First-principles data

Q: What does harmonic transition-state theory on optB88-vdW//rev-vdW-DF2 give for Al(N(CH3)2)Cl2* → Al(N(CH3)2)Cl* + Cl* on the Al-terminated NiAl(100) surface (remark: the same calculation in rev-vdW-DF2 missed its lab check on barriers)?
A: The log10 of the rate constant of the forward reaction in s⁻¹ at 200 °C is 10.3, the log10 of the rate constant of the forward reaction in s⁻¹ at 300 °C is 10.8, the log10 of the rate constant of the forward reaction in s⁻¹ at 400 °C is 11.1, the 300 °C reverse rate constant per site at unit coverages, log10(k/s⁻¹) is 9.5 and the reactive sticking coefficient at 300 °C (log10) is 0.0.

Q: What does LC-ωPBE give for an O vacancy near the interface between amorphous SiO2 and monolayer MoS2, SiO2 on top (8.0 Å into the amorphous SiO2 from interface 1, total charge 0, reaction: Si-Si + a free H atom → Si• + H-Si, or a bridge of H) (remark: one path at one site in one model; may include a change elsewhere in the stack; not checked against measurements)?
A: The E_initial (ref. neutral site + isolated H atom) is 0.15 eV, the energy of the TS with respect to the neutral site alone and an isolated hydrogen atom is 0.22 eV and the relative energy of the final state, neutral site plus free H atom as reference is -1.54 eV.

Task: estimate the r2SCAN on HSE06 geometries result for the Zr_Al–Y_Al complex in wurtzite aluminum nitride (No. 186) (charge 0, spin 1/2, about Cs symmetry, nucleus: Al with 4 N at 1.87 to 1.93 Å, 3.0 Å from the atom with the most spin).
Answer: ²⁷Al quadrupolar coupling constant -3.73 MHz and Voronoi atomic spin population ρ 0.016 electrons

Q: What does PBEsol give for interstitial P in cubic Y2O3 (Ia-3) (in the lowest form on its migration path) (remark: a rival form or path lies close; not checked against measurements)?
A: The minimum eigenvalue of the elastic dipole tensor P(q = -1), electron chemical potential at the VBM (positive for a defect that expands the host) is 3.2 eV, the P_2 (principal elastic dipole components ordered P_1 ≤ P_2 ≤ P_3, positive = expansive), q = -1, E_F = E_VBM is 12.8 eV and the maximum principal elastic dipole, charge -1, E_F − E_VBM = 0 (positive for expansion) is 28.0 eV.

Task: estimate the r2SCAN+rVV10 result for α-quartz SiO2(10-10) with 7.6 vicinal silanols per nm², after replacing 0.8 OH per nm² by Cl (1.31 nm² surface cell).
Answer: change in vacuum level on surface modification, aligned to the potential in the slab interior 0.07 eV

Task: estimate the r2SCAN on r2SCAN+rVV10 geometries result for an F atom (bonded to Si; accepting an H bond from N) of intact adsorbed SiF4 on amine-functionalized monoclinic HfO2(001) bearing 3.8 bridging NH2 and 3.8 bridging OH groups per square nanometer (adsorbed at a surface density of 0.95 × 10¹⁴ per cm²) (remark: the surface is metastable, as it has a lower form).
Answer: ground-state partial charge on F from Bader analysis -0.84 e, QTAIM charge of F in the presence of the core hole, including the hole's charge -0.01 e and adsorbate's uptake of Bader electrons in response to core ionisation (overstates the charge transfer) 0.13

Q: What does r2SCAN+rVV10 give for the reaction B-N + CH3OH → B-OCH3 + H-N of one molecule with one B-N bond in amorphous Si28B24N54C8H10 cell representing SiBCN with 8 at.% H (3-bond average, typical sites) (remark: barely checked against measurements; the glass is a bond-switching model; this glass's gap and easiest reactions may be those of defects; probably about 0.2 eV too low, to judge by coupled cluster on molecules; many such bonds gave no path; at some sites the attacked bond doesn't fully break; at some sites the H passes by way of another atom)?
A: The saddle-point energy (isolated molecule + pristine glass taken as zero) is 1.35 eV and the activation energy relative to the molecule's lowest-energy state next to the bond is 2.12 eV.

Task: estimate the RPBE result for diffusion of the pair of substitutional Cl and a vacancy on Ir sites along the Σ5 (310)[001] symmetric tilt grain boundary in CsCl-type IrAl (remark: not checked against measurements).
Answer: E_seg relative to the same defect in bulk IrAl (negative = bound) -1.37 eV